First-principles data

We ran r²SCAN on Nb$_{3}$Fe$_{3}$Al$_{2}$ (C2/c) and found that its mean atomic volume is 15 Å3/atom.

When Mg$_{3}$Pd$_{4}$Sb (Im-3m) is calculated with r²SCAN, the mass per unit volume is 7.89 g/cm^3, the decomposition energy ΔE$_{d}$ (compound minus competing phases) is 12 meV per atom, the cohesive energy of the solid is 3.68 eV/atom and the DOS(E$_{F}$) is 0.36 per eV per atom.

When RbCuHfS$_{3}$ (Cmcm) is calculated with r²SCAN, the mass per unit volume is 5.24 g/cm^3, the decomposition energy ΔE$_{d}$ (compound minus competing phases) is -98 meV per atom and the cohesive energy of the solid is 4.80 eV/atom.

We ran r²SCAN on Nb$_{4}$AuC$_{3}$ (P6$_{3}$/mmc) and found that its magnetic moment per atom is 0.0 μ_B/atom.